| compound | symmetry | system | theory | remark | result |
|---|---|---|---|---|---|
| titanium disilicide | Fddd | solute Sb atoms, rich limits set by the pure elements or spontaneous vacancies, ignoring other compounds | PBEsol on r2SCAN geometries | not checked against measurements | equilibrium activation energy for diffusion by the interstitial mechanism, relative to its most stable site (Ti-rich limit) 5.32 eV; equilibrium activation energy for diffusion by the interstitial mechanism, relative to its most stable site (Si-rich limit) 4.31 eV |
| V2N | P-31m | dissolved Ge, rich limits set by the pure elements or spontaneous vacancies, ignoring other compounds | PBEsol on r2SCAN geometries | not checked against measurements | equilibrium activation energy for diffusion by the interstitial mechanism, relative to its most stable site (V-rich limit) 3.39 eV; equilibrium activation energy for diffusion by the interstitial mechanism, relative to its most stable site (N-rich limit) 4.95 eV |